Simulation summary

A ruthenium atom occupying a gallium lattice site (Ru_{Ga}) (site 2 of 3) in In5Ga3P5Sb3 (P1, No. 1) (1 of 6 replaced) was studied in r2SCAN+D3(BJ) (remark: doubtful: the moment doesn't fit the electron count, so bands are partly filled on this k-mesh), where its calculated gap between filled and empty levels equals 0.000 eV. Within HSE12s, Sr2IrAuC (P4/mmm, No. 123) is found to have a density of states within about 0.4 eV of the Fermi level of 0.304 states/eV per atom.